First-principles data

r2SCAN run on Si adatom on PdSi(001) (MnP prototype, Si-terminated), ideal cut, lowest-energy termination (remark: not checked against measurements; its lowest form is Si vacancy plus 2 × Si adatom; a lower path may exist; a lower form of the defect may exist; may depend on the cell's size; this ideal face wouldn't be stable in equilibrium) finished: TS imaginary frequency, magnitude, [010] direction = 2.6 THz